Q: What does DFT (PBE) give for Al2GaP3(010) surface in Imm2 (5.8 Å film) (remark: doubtful: it includes the strain energy of another functional's geometry)?
A: The E_surf is 1.00 J/m^2.

Task: estimate the LDA (VWN) result for FeB-type hafnium monosilicide(100) surface (10.3 Å film) (remark: doubtful: it includes the strain energy of another functional's geometry).
Answer: E_surf 2.75 J/m^2